Simulation summary

ordered Ta0.375Nb0.625N (P3m1, No. 156), -0.8% (0001) biaxial strain / MACE-MPA-0 (machine-learned potential) / volume per atom: 10.8 Å³/atom
MnCoPdNi (Pmm2), +2.25% biaxial strain in the (100) plane / PBE / D(E) averaged from about 0.2 eV below to about 0.2 eV above EF: 0.768 states/eV per atom / ⟨vF⟩: 3.018 10⁵ m/s / spin polarisation near the Fermi level: -49.60 % / largest single-site spin moment (m_max): 3.438 μ_B
Ge3Hf3N8 (Imm2, No. 44) / optB88-vdW / ΔEf: -0.97 eV/atom
SnPtS4 (P2/m, No. 10), +2% (001) biaxial strain / PBE+D3(BJ) / maximum distance from S to its first-shell neighbors: 2.593 Å / (001) out-of-plane strain: -0.780 %
Ge2N2O (C2/m, No. 12) / PBE / K0: 185 GPa
CsFeHfF7 (Cmcm) / PBE+U / cell length a: 6.605 Å / unit cell dimension b: 11.50 Å / lattice constant c: 8.402 Å
In8Te2Se3S3 (Pm, No. 6) / PBE+D3(BJ) / shortest center-to-vertex distance in the S coordination polyhedron: 2.530 Å / maximum distance from S to its first-shell neighbors: 2.571 Å
ordered Sn0.5Ge0.5 (R-3m, No. 166) / LDA (remark: doubtful) / ⟨vF⟩: 7.232 10⁵ m/s
CuCrO2 (C2/m), +0.8% uniaxial strain along [001] / r2SCAN / calculated electronic band gap: 1.86 eV; vs experiment: unstrained CuCrO2 (R-3m): band gap = 3.2 eV
MoSiC2 (R3m, No. 160) / MACE-MPA-0 (machine-learned potential) / K0: 165 GPa
AuPd2NiSi4 (Pm, No. 6) / PBEsol / volume per atom: 14.4 Å³/atom
Ba2ZrTiO6 (P4/mmm, No. 123), +2% (110) biaxial strain / PBEsol / direction-averaged hole mass mh (harmonic mean): 1.328 mₑ / energy relative to the unstrained structure: 10.87 meV atom⁻¹ / average in-plane stress (tensile positive): 6.443 GPa